According to r2SCAN meta-GGA, intermetallic YMgTl (space group P-62m, no. 189) has a ΔEf of -0.5 eV per atom.
At the the learned potential PET-OMATPES, at its own relaxed structure and not DFT's level, MgNi2H6 (space group P6/mmm) shows a V0 (MLIP-relaxed structure) of 7.11 Å3/atom, a formation energy ΔEf with structures relaxed and evaluated by a machine-learned interatomic potential of -0.044 eV per atom and a MLIP energy above competing phases (MLIP-relaxed structures) of 89 meV atom⁻¹.
According to r2SCAN meta-GGA, intermetallic Ti7Mo2Al3 (space group I4/mmm, no. 139) has a ΔEf of -0.3 eV per atom.
According to r2SCAN meta-GGA, intermetallic EuPt2Cd2 (space group I4/mmm, no. 139) has a maximum atomic magnetic moment μ_max of 6.77 μB, a saturation magnetisation μ_0M_s of 0.74 T, an abs((N_↑ − N_↓)/(N_↑ + N_↓)) at EF of 45 % and an energetic preference for ferromagnetism over the lowest-lying alternative ordering of 2 meV per magnetic atom.